Simulation summary

With DFT (LDA), we obtain for the (101̄0) facet of hexagonal hafnium nitride (HfN) (P6₃/mmc, No. 194) (10.8 Å thick film) a DOS at the Fermi level of 0.367 states/eV per atom.
With DFT-PBE, we obtain for tetragonal intermetallic CoAgAl₂ (P4/mmm, No. 123) an a-axis lattice constant of 2.881 angstrom, a length of lattice vector c of 6.817 angstrom, a theoretical density of 6.478 g cm⁻³, a mean NN distance of 2.570 angstrom and a closest atom–atom distance of 2.473 angstrom.